Simulation summary

- Ni2In2SnSb in P-4m2, on the lattice of Au2In2SnSb: DFT-r2SCAN DOS within ~0.2 eV of EF 0.561 states/eV per atom, orientationally averaged unscreened plasma frequency 4.080 eV, bare in-plane plasma frequency ωp,ab 4.356 eV, free-carrier plasma energy in the c direction 3.462 eV, ρ0λ averaged over transport directions 17.92 10⁻¹⁶ Ω m², resistivity–mean free path product in the basal plane 16.10 10⁻¹⁶ Ω m²
- AuLi in P213: vdW-DF-cx DOS within ~0.2 eV of EF 0.231 states/eV per atom